When Ge replacing Te in stannite Cu₂CdSiTe₄ (space group I4̄2m) (5% Ge-doped) is calculated with r2SCAN, the unit cell dimension a is 6.105 angstrom, the unit-cell parameter c is 11.90 angstrom, the average distance from the dopant site to its 4 nearest neighbors is 2.451 angstrom and the ΔV_atom/V_atom is -1.012 %. When P replacing Se (site 2 of 2) in Cd₃SSe₂ (space group P31m) (1 in every 12 substituted) is calculated with r2SCAN, the substitutional energy is 2.47 eV. When the (100) face of CaMgIn (space group P4/nmm) (film 17.8 angstroms in thickness) is calculated with r2SCAN+SOC, the work function is 3.29 eV. We ran r2SCAN+SOC on a neutral Y-on-Ag antisite defect in Y₅Pt₂Ag (space group I4/mcm) (32-atom supercell, referenced to the pure elements) and found that its E_f is 1.77 eV. We ran PBEsol on a (001)-oriented slab of TiGa₂ (thickness ≈ 12 Å, Ge substituted for the outermost Ga) and found that its work function is 4.01 eV. When a neutral Si vacancy defect (site 2 of 5) in Ge₅Si₇ (space group P2) (Ge-rich case, periodic cell with 48 atoms) is calculated with r2SCAN, the E_f is 3.51 eV. We ran HISS on Sc₂Co₃Ga (space group P6₃/mmc) and found that its mean density of states in a window of roughly ±0.4 eV centred on EF is 0.366 states/eV per atom, its electron spin polarization in an energy window around EF is -34.47 % and its maximum local spin moment is 1.952 μ_B. When the (100) face of CaRuCoAs₂ (space group I4̄m2) (film 4.0 angstroms in thickness) is calculated with HSE06, the calculated band gap is 0.00 eV. When Ti2Mo5CrN8 (space group P3m1) is calculated with PBEsol, the mean density of states in a window of roughly ±0.4 eV centred on EF is 0.515 states/eV per atom, the electron spin polarization in an energy window around EF is 1.88 % and the maximum local spin moment is 0.190 μ_B. When the (101̄0) face of MgLaPd₂Ge₂ (space group P3̄m1) (film 11.2 angstroms in thickness) is calculated with PBEsol+DMFT, the largest local d moment surviving at long times in the paramagnet is 0.022 μ_B, the largest instantaneous d-shell magnetic moment is 0.708 μ_B and the mass enhancement m*/m is 1.007. We ran PET-OMat-S (machine-learned potential) on FeNi4 (space group C2/m) and found that its bulk modulus is 162 GPa. When a sheet of Hf3Ti2S10 (space group C2/m) (1 layer) is calculated with rVV10, the cleavage energy is 0.39 J/m^2.